Calculated properties

We ran transition-state theory on rev-vdW-DF2//r2SCAN+rVV10 on methanethiol adsorbed on methylated amorphous SiO2 with 2.8 Si-CH3/nm² and 1.4 OH/nm² (model of SiOCH) (lateral cell area 1.45 nm², under 10 Pa of gas) (remark: not checked against measurements; one patch of a glass that a learned potential made; the slab may have a lower form) and found that its log₁₀ of the equilibrium fractional surface coverage of the undissociated molecule at 250 °C, reactions excluded is -6.9.